Q: What does GGA-PBE give for ordered Ge0.2Si0.8C [Cm] ((100) in-plane biaxial strain of +3%)?
A: The density of states within about 0.2 eV of the Fermi level is 0.085 states/eV per atom.

Q: What does GGA-PBE give for SnSi4Ge5 [R3m] (+1% biaxial strain in the (11-20) plane) (remark: doubtful: the k-mesh, or the interpolation on it, may be too coarse)?
A: The density of states within about 0.2 eV of the Fermi level is 0.067 states/eV per atom.

Task: estimate the optB88-vdW result for Co1 Cu1 [P-6m2] (lattice parameters set to CoPd values).
Answer: density of states within about 0.2 eV of the Fermi level 1.088 states/eV per atom, mean Fermi velocity 2.962 10⁵ m/s, spin polarisation near the Fermi level -68.34 % and largest spin moment on one atom 1.670 μB

Q: What does DFT-LDA give for C3 Nb1 Ta2 [P-3m1]?
A: The density of states within about 0.2 eV of the Fermi level is 0.315 states/eV per atom.

Task: estimate the LAK result for Nb2CuAl [Pmmm].
Answer: density of states within about 0.2 eV of the Fermi level 0.509 states/eV per atom and mean Fermi velocity 4.293 10⁵ m/s

Task: estimate the GGA-PBE result for C1 Cu3 Se1 [Amm2] (-1.6% uniaxial strain parallel to [010]).
Answer: density of states within about 0.2 eV of the Fermi level 0.498 states/eV per atom, energy relative to the unstrained cell 0.455 meV/atom and uniaxial stress, positive in tension -0.653 GPa

Task: estimate the GGA-PBE result for Ag1 Ga1 O1 S1 [P3m1].
Answer: density of states within about 0.2 eV of the Fermi level 0.388 states/eV per atom and mean Fermi velocity 2.549 10⁵ m/s

Q: What does optB88-vdW give for SnSSe [R3m]?
A: The density of states within about 0.2 eV of the Fermi level is 0.410 states/eV per atom and the mean Fermi velocity is 5.394 10⁵ m/s.

Q: What does GGA-PBEsol give for ordered Sn0.375Ge0.375Si0.25 [P3m1]?
A: The density of states within about 0.2 eV of the Fermi level is 0.078 states/eV per atom, the shear modulus (Hill average) is 35.47 GPa, the Young's modulus (Hill average) is 88.64 GPa, the elastic constant C11 is 108.8 GPa, the elastic constant C12 is 37.93 GPa and the elastic constant C13 is 27.10 GPa.

Task: estimate the GGA-PBE result for C1 Ga1 Ge1 Ta1 [P3m1] (external pressure of 1.5 GPa).
Answer: density of states within about 0.2 eV of the Fermi level 0.375 states/eV per atom

Q: What does LDA (VWN) give for ordered Zr0.25Ti0.75Si0.75Ge0.25 [Pm] ((001) in-plane biaxial strain of -2.4%)?
A: The density of states within about 0.2 eV of the Fermi level is 0.332 states/eV per atom.

Q: What does r²SCAN give for Ir1 Mo1 Si4 Ti2 [Pm] (remark: doubtful: the average over energy may be far from the value at the Fermi level itself, and can even change the other way)?
A: The density of states within about 0.2 eV of the Fermi level is 0.463 states/eV per atom.

Task: estimate the r²SCAN result for cubic CaNbO3.
Answer: density of states within about 0.2 eV of the Fermi level 0.239 states/eV per atom, shear modulus (Hill average) 70.05 GPa, Young's modulus (Hill average) 187.5 GPa, elastic constant C11 386.1 GPa, elastic constant C12 97.33 GPa and elastic constant C44 41.17 GPa

Task: estimate the DFT-LDA result for Co1 Mn1 Ni1 Pd1 [Pmmm] ((001) in-plane biaxial strain of +0.5%).
Answer: density of states within about 0.2 eV of the Fermi level 1.412 states/eV per atom, spin polarisation near the Fermi level -2.80 % and largest spin moment on one atom 2.923 μB

Q: What does rev-vdW-DF2 give for TaCr4C5 [R-3m]?
A: The density of states within about 0.2 eV of the Fermi level is 0.833 states/eV per atom.

Q: What does DFT-LDA give for Br1 P1 Ru1 [P-6m2] (external pressure of 1 GPa)?
A: The density of states within about 0.2 eV of the Fermi level is 1.042 states/eV per atom, the spin polarisation near the Fermi level is -16.49 % and the largest spin moment on one atom is 1.369 μB.

Q: What does GGA-PBE give for Cu1 O2 Sn1 [I4mm]?
A: The density of states within about 0.2 eV of the Fermi level is 0.547 states/eV per atom and the mean Fermi velocity is 3.101 10⁵ m/s.

Task: estimate the GGA-PBEsol result for MnS (manganese monosulfide) [Fm-3m] (external pressure of 2 GPa).
Answer: density of states within about 0.2 eV of the Fermi level 0.661 states/eV per atom, mean Fermi velocity 5.840 10⁵ m/s, spin polarisation near the Fermi level -24.77 %, largest spin moment on one atom 3.594 μB and enthalpy relative to the NiAs type structure 120.9 meV/atom
As measured, MnS (α, Fm-3m) at ambient pressure has an ordered moment of 5 μB (for Mn, low temperature, neutron diffraction).

Task: estimate the r²SCAN result for Al6 Cu1 Mo1 Ru1 [I4mm].
Answer: density of states within about 0.2 eV of the Fermi level 0.386 states/eV per atom

Task: estimate the WC result for In1 S1 Se1 Tl1 [P4/mmm].
Answer: density of states within about 0.2 eV of the Fermi level 0.499 states/eV per atom and mean Fermi velocity 7.263 10⁵ m/s

Task: estimate the PBEsol+SOC result for a 2D form of Hf1 Se4 Ta1 (ε_biax = -3% in plane).
Answer: density of states within about 0.2 eV of the Fermi level 0.384 states/eV per atom

Task: estimate the WC result for Ru5 Ti1 W4 [P4/mmm].
Answer: density of states within about 0.2 eV of the Fermi level 0.858 states/eV per atom

Q: What does DFT-LDA give for ZrTiSe4 [P-3m1]?
A: The density of states within about 0.2 eV of the Fermi level is 0.260 states/eV per atom.

Task: estimate the LDA (VWN) result for C1 N3 Ti4 [Cmmm].
Answer: density of states within about 0.2 eV of the Fermi level 0.369 states/eV per atom